tetragonal Fe2Hf3Ni [P4/mmm], neutral vacant Ni site (Va(Ni)), 24-atom simulation cell, with respect to the elemental phases by MACE-MPA-0 (machine-learned potential) → formation enthalpy 1.61 eV
rhombohedral AgInSeTe (11-20) surface [R3m], d_slab = 6.7 Å by r2SCAN → EA 4.63 eV
scheelite-type LuO4V (1 0 1) surface [I41/a], d_slab = 9.0 Å by AM05 → calculated bandgap 3.10 eV [experiment: bulk LuO4V (I41/amd): band gap 3.8 eV (single crystal)]
CuPN2 [I-42d], Ge substituting for N, 1 in 16 by HSE06 → calculated largest eigenvalue gap in the neighborhood of the Fermi level 1.270 eV, calculated HOMO-LUMO gap 0.000 eV
monoclinic AlNaSe2 (0 1 0) surface [C2/c], d_slab = 8.8 Å by MS1 → ionisation energy 6.13 eV
NiAs-type MgTe (11-20) surface [P63/mmc], d_slab = 8.4 Å by HSE12s → EA 3.85 eV
tetragonal Rh2SnY [I4/mmm], In on the Sn site (In(Sn)), substitution level 1/8 by r2SCAN → lattice parameter a 4.510 angstrom, lattice parameter c 7.077 angstrom, mean dopant-site bond length (CN = 14) 3.062 angstrom, relative change in mean atomic volume -0.011 %
tetragonal Al4Ir3Rh (1 0 0) surface [I4/mmm], d_slab = 6.3 Å by r²SCAN+SOC → WF 4.98 eV
triclinic BrCl5KNa2Y [P1] by PBEsol → ΔE_mix vs. R3 KNa2YCl6 and R3 KNa2YBr6 -1.129 meV per atom
monoclinic O7PbSrTa2 [C2] by HSE06 → enthalpy of formation -2.70 eV atom⁻¹
orthorhombic Al2Co5Ir [Amm2], neutral Al antisite on the Ir site (Al(Ir)), supercell size: 32 atoms by r²SCAN+rVV10 → electronic density of states near the Fermi level (within about 0.4 eV) 0.845 states/eV per atom, spin polarization near EF -63.63 %, total magnetic moment per cell 31.38 μ_B, maximum local spin moment 1.732 μ_B
tetragonal Ba2Cu2NbNdO8 [P4/mmm] by PBEsol → lattice parameter a 3.934 angstrom, lattice parameter c 11.78 angstrom
rhombohedral Au2GaPdSc4 [R-3m], In on the Ga site (In(Ga)), substitution level 1/4 by r²SCAN+SOC → ΔE_sub 0.35 eV
CoGa5 [I4/mcm] by r2SCAN → lattice parameter a 6.360 angstrom, lattice parameter c 9.234 angstrom
tetragonal AgF4Li3Sr4Te4 [I-42m] by GAM → effective mass of electrons 0.28 m₀
monoclinic Ag2IrZn5 [C2/m], neutral vacant Ir site (Va(Ir)), 32-atom simulation cell, with respect to the elemental phases by r2SCAN (remark: doubtful) → formation enthalpy 1.16 eV
stannite-type Cu2HgSiTe4, Mn on the Si site (Mn(Si)), substitution level 1/4 by PBEsol (remark: doubtful: the moment doesn't fit the electron count, so bands are partly filled on this k-mesh) → total magnetic moment per cell 3.178 μ_B, maximum local spin moment 3.610 μ_B
rhombohedral ordered BaGa0.5Al0.5 [R3m] by HSE06 → electronic density of states near the Fermi level (within about 0.4 eV) 0.621 states/eV per atom
NiPd, film, in (11-20) orientation,, ~8 Å thick, outermost Pd replaced by Ru by HSE06 → calculated bandgap 0.00 eV
rhombohedral O3SrTi [R-3c], neutral vacant Ti site (Va(Ti)), supercell size: 40 atoms by B3LYP (remark: doubtful) → total magnetic moment per cell 4 μ_B
NbMoSSe3 [Pmm2], As substituting for S, 1 in 4 by rVV10 → electronic density of states near the Fermi level (within about 0.4 eV) 0.605 states/eV per atom
orthorhombic AgCl3Co [Cmc21], freestanding sheet, 1-layer by PBEsol (remark: not the ground state) → maximum local spin moment 2.385 μ_B
NbNi3 [R-3m], (0001) surface, 6.4 Å film by HSE06 (remark: doubtful: it includes the strain energy of another functional's geometry) → surface formation energy 2.33 J m-2
tetragonal CoMo4Ta5 (1 1 0) surface [P4/mmm], d_slab = 4.5 Å by PBEsol → WF 4.61 eV
tetragonal IrNi2Rh [I-4m2] by MS1 → electronic density of states near the Fermi level (within about 0.2 eV) 1.201 states/eV per atom, average Fermi velocity 3.008 10⁵ m/s
K2NiF4-type Ca2O4Si, Mg on the Ca site (Mg(Ca)), substitution level 1/10 by HSE06 → calculated largest eigenvalue gap in the neighborhood of the Fermi level 6.259 eV, calculated HOMO-LUMO gap 6.259 eV
monoclinic La3Pt4Zn4 [C2/m], neutral vacant La site (Va(La)) (12-fold site), 33-atom simulation cell, with respect to the elemental phases by PET-MAD-S 1.6 (machine-learned potential) → formation enthalpy 3.22 eV
InAlSe2 [I4/mcm], P substituting for Se, 1 in 16 by PET-OMat-S (machine-learned potential) → ΔE_sub 1.36 eV
trigonal NTaW (10-10) surface [P31m], d_slab = 4.5 Å by optB88-vdW → calculated bandgap 0.00 eV
SrMg5Se6 [C2/m] by HSE06 → V/N 22.1 Å^3/atom
tetragonal CaO4Ru [I41], neutral native O interstitial (O(i)), supercell size: 24 atoms by PBEsol+U → total magnetic moment per cell 0.097 μ_B, maximum local spin moment 0.943 μ_B
orthorhombic GaN8Sc6Y [Pmm2], neutral native N interstitial (N(i)), supercell size: 32 atoms by r²SCAN+D3(BJ) → calculated largest eigenvalue gap in the neighborhood of the Fermi level 0.241 eV, calculated HOMO-LUMO gap 0.000 eV